Simulation summary

We ran LAK on Mo5Ge3C in P63/mcm (r2SCAN structure) and found that its product ρλ of resistivity and mean free path (constant mean free path, along a) is 26.2 ×10⁻¹⁶ Ω m², its product ρλ of resistivity and mean free path (constant mean free path, along c) is 8.89 ×10⁻¹⁶ Ω m² and its product ρλ of resistivity and mean free path (constant mean free path, from the conductivity's mean over directions) is 15.9 ×10⁻¹⁶ Ω m².
We ran r²SCAN+SOC on LaPdSn in Pnma (r2SCAN structure, axes b < a < c) and found that its product ρλ of resistivity and mean free path (constant mean free path, along a) is 25.6 ×10⁻¹⁶ Ω m², its product ρλ of resistivity and mean free path (constant mean free path, along b) is 15.1 ×10⁻¹⁶ Ω m², its product ρλ of resistivity and mean free path (constant mean free path, along c) is 27.0 ×10⁻¹⁶ Ω m² and its product ρλ of resistivity and mean free path (constant mean free path, from the conductivity's mean over directions) is 21.0 ×10⁻¹⁶ Ω m².
We ran LAK on Cu4SrAs2 in R-3m (r2SCAN structure) and found that its product ρλ of resistivity and mean free path (constant mean free path, along a) is 31.5 ×10⁻¹⁶ Ω m², its product ρλ of resistivity and mean free path (constant mean free path, along c) is 40.8 ×10⁻¹⁶ Ω m² and its product ρλ of resistivity and mean free path (constant mean free path, from the conductivity's mean over directions) is 34.1 ×10⁻¹⁶ Ω m².
We ran r2SCAN meta-GGA on Bi2Tl in P6/mmm (r2SCAN structure) (remark: without dispersion, so weakly bound layers or chains may lie too far apart; the lattice has imaginary phonons at 295 K in one or more functionals) and found that its product ρλ of resistivity and mean free path (constant mean free path, along a) is 11.9 ×10⁻¹⁶ Ω m², its product ρλ of resistivity and mean free path (constant mean free path, along c) is 8.53 ×10⁻¹⁶ Ω m² and its product ρλ of resistivity and mean free path (constant mean free path, from the conductivity's mean over directions) is 10.5 ×10⁻¹⁶ Ω m².
We ran LAK on SrNbO3 in Pnma (r2SCAN structure, axes a < c < b) and found that its product ρλ of resistivity and mean free path (constant mean free path, along a) is 14.6 ×10⁻¹⁶ Ω m², its product ρλ of resistivity and mean free path (constant mean free path, along b) is 14.9 ×10⁻¹⁶ Ω m², its product ρλ of resistivity and mean free path (constant mean free path, along c) is 14.9 ×10⁻¹⁶ Ω m² and its product ρλ of resistivity and mean free path (constant mean free path, from the conductivity's mean over directions) is 14.8 ×10⁻¹⁶ Ω m².
When Rh2CsAs2 in I4/mmm (r2SCAN structure) is calculated with HSE06 hybrid DFT, the product ρλ of resistivity and mean free path (constant mean free path, along a) is 20.5 ×10⁻¹⁶ Ω m², the product ρλ of resistivity and mean free path (constant mean free path, along c) is 148 ×10⁻¹⁶ Ω m² and the product ρλ of resistivity and mean free path (constant mean free path, from the conductivity's mean over directions) is 28.7 ×10⁻¹⁶ Ω m².
When α-Ti is calculated with TASK (remark: not checked against measurements; the lattice has imaginary phonons at 295 K in one or more functionals), the product ρλ of resistivity and mean free path (constant mean free path, along a) is 12.9 ×10⁻¹⁶ Ω m², the product ρλ of resistivity and mean free path (constant mean free path, along c) is 11.2 ×10⁻¹⁶ Ω m² and the product ρλ of resistivity and mean free path (constant mean free path, averaged over directions) is 12.3 ×10⁻¹⁶ Ω m².
When PdNiP in P-62m (r2SCAN structure) is calculated with DFT (PBEsol), the product ρλ of resistivity and mean free path (constant mean free path, along a) is 12.3 ×10⁻¹⁶ Ω m², the product ρλ of resistivity and mean free path (constant mean free path, along c) is 11.6 ×10⁻¹⁶ Ω m² and the product ρλ of resistivity and mean free path (constant mean free path, from the conductivity's mean over directions) is 12.1 ×10⁻¹⁶ Ω m².
We ran r²SCAN+SOC on GaSrGe in P6_3/mmc (r2SCAN structure) and found that its product ρλ of resistivity and mean free path (constant mean free path, along a) is 35.4 ×10⁻¹⁶ Ω m², its product ρλ of resistivity and mean free path (constant mean free path, along c) is 21.0 ×10⁻¹⁶ Ω m² and its product ρλ of resistivity and mean free path (constant mean free path, from the conductivity's mean over directions) is 28.8 ×10⁻¹⁶ Ω m².
When Ir3LuB2 in P6/mmm is calculated with r2SCAN meta-GGA (remark: not checked against measurements; the phonons aren't converged; the lattice has imaginary phonons at 295 K in one or more functionals), the product ρλ of resistivity and mean free path (constant mean free path, along a) is 25.1 ×10⁻¹⁶ Ω m², the product ρλ of resistivity and mean free path (constant mean free path, along c) is 8.89 ×10⁻¹⁶ Ω m² and the product ρλ of resistivity and mean free path (constant mean free path, averaged over directions) is 15.6 ×10⁻¹⁶ Ω m².
When AlRhLi2 in F-43m (r2SCAN structure) is calculated with HSE06 hybrid DFT, the product ρλ of resistivity and mean free path (constant mean free path) is 9.47 ×10⁻¹⁶ Ω m².
We ran r²SCAN+SOC on CaNiIn2 in Cmcm (r2SCAN structure, axes a < c < b) and found that its product ρλ of resistivity and mean free path (constant mean free path, along a) is 14.3 ×10⁻¹⁶ Ω m², its product ρλ of resistivity and mean free path (constant mean free path, along b) is 22.0 ×10⁻¹⁶ Ω m², its product ρλ of resistivity and mean free path (constant mean free path, along c) is 11.8 ×10⁻¹⁶ Ω m² and its product ρλ of resistivity and mean free path (constant mean free path, from the conductivity's mean over directions) is 15.0 ×10⁻¹⁶ Ω m².
When Rh5Y in P6/mmm is calculated with r2SCAN meta-GGA (remark: not checked against measurements; the phonons aren't converged; the lattice has imaginary phonons at 295 K in one or more functionals), the product ρλ of resistivity and mean free path (constant mean free path, along a) is 8.62 ×10⁻¹⁶ Ω m², the product ρλ of resistivity and mean free path (constant mean free path, along c) is 5.46 ×10⁻¹⁶ Ω m² and the product ρλ of resistivity and mean free path (constant mean free path, averaged over directions) is 7.23 ×10⁻¹⁶ Ω m².
When pyrite-type SiP2 in Pa-3 (r2SCAN structure) is calculated with r2SCAN meta-GGA, the product ρλ of resistivity and mean free path (constant mean free path) is 40.3 ×10⁻¹⁶ Ω m².
We ran DFT (PBEsol) on AuCu3-type In3Sc in Pm-3m (r2SCAN structure) and found that its product ρλ of resistivity and mean free path (constant mean free path) is 10.8 ×10⁻¹⁶ Ω m².
When AlB2-type LuB2 in P6/mmm (r2SCAN structure) is calculated with HSE06 hybrid DFT, the product ρλ of resistivity and mean free path (constant mean free path, along a) is 11.3 ×10⁻¹⁶ Ω m², the product ρλ of resistivity and mean free path (constant mean free path, along c) is 12.9 ×10⁻¹⁶ Ω m² and the product ρλ of resistivity and mean free path (constant mean free path, from the conductivity's mean over directions) is 11.8 ×10⁻¹⁶ Ω m².
When Sn4IrLi in I4/mcm (r2SCAN structure) is calculated with DFT (PBEsol), the product ρλ of resistivity and mean free path (constant mean free path, along a) is 61.4 ×10⁻¹⁶ Ω m², the product ρλ of resistivity and mean free path (constant mean free path, along c) is 20.5 ×10⁻¹⁶ Ω m² and the product ρλ of resistivity and mean free path (constant mean free path, from the conductivity's mean over directions) is 36.9 ×10⁻¹⁶ Ω m².
We ran HSE06 hybrid DFT on MgCu4In in F-43m (r2SCAN structure) and found that its product ρλ of resistivity and mean free path (constant mean free path) is 7.94 ×10⁻¹⁶ Ω m².
We ran LAK on La2H5 in I4_1/amd (r2SCAN structure) and found that its product ρλ of resistivity and mean free path (constant mean free path, along a) is 52.8 ×10⁻¹⁶ Ω m², its product ρλ of resistivity and mean free path (constant mean free path, along c) is 27.7 ×10⁻¹⁶ Ω m² and its product ρλ of resistivity and mean free path (constant mean free path, from the conductivity's mean over directions) is 40.5 ×10⁻¹⁶ Ω m².
We ran r2SCAN meta-GGA on L12 LiAl3 (remark: not checked against measurements) and found that its product ρλ of resistivity and mean free path (constant mean free path) is 8.17 ×10⁻¹⁶ Ω m².
When PbInRh3S2 in R-3m (r2SCAN structure) is calculated with LAK, the product ρλ of resistivity and mean free path (constant mean free path, along a) is 35.8 ×10⁻¹⁶ Ω m², the product ρλ of resistivity and mean free path (constant mean free path, along c) is 109 ×10⁻¹⁶ Ω m² and the product ρλ of resistivity and mean free path (constant mean free path, from the conductivity's mean over directions) is 46.1 ×10⁻¹⁶ Ω m².
When Sr2LiGe3 in Fmmm (r2SCAN structure, axes a < b < c) is calculated with DFT (PBEsol), the product ρλ of resistivity and mean free path (constant mean free path, along a) is 40.4 ×10⁻¹⁶ Ω m², the product ρλ of resistivity and mean free path (constant mean free path, along b) is 119 ×10⁻¹⁶ Ω m², the product ρλ of resistivity and mean free path (constant mean free path, along c) is 87.8 ×10⁻¹⁶ Ω m² and the product ρλ of resistivity and mean free path (constant mean free path, from the conductivity's mean over directions) is 67.4 ×10⁻¹⁶ Ω m².
When Pt2Mo in Immm is calculated with LAK (remark: not checked against measurements; the lattice has imaginary phonons at 295 K in one or more functionals), the product ρλ of resistivity and mean free path (constant mean free path, along a) is 5.05 ×10⁻¹⁶ Ω m², the product ρλ of resistivity and mean free path (constant mean free path, along b) is 11.0 ×10⁻¹⁶ Ω m², the product ρλ of resistivity and mean free path (constant mean free path, along c) is 15.1 ×10⁻¹⁶ Ω m² and the product ρλ of resistivity and mean free path (constant mean free path, averaged over directions) is 8.44 ×10⁻¹⁶ Ω m².
When AlTa4C3 MAX phase (r2SCAN structure) is calculated with LAK, the product ρλ of resistivity and mean free path (constant mean free path, along a) is 14.9 ×10⁻¹⁶ Ω m², the product ρλ of resistivity and mean free path (constant mean free path, along c) is 19.9 ×10⁻¹⁶ Ω m² and the product ρλ of resistivity and mean free path (constant mean free path, from the conductivity's mean over directions) is 16.2 ×10⁻¹⁶ Ω m².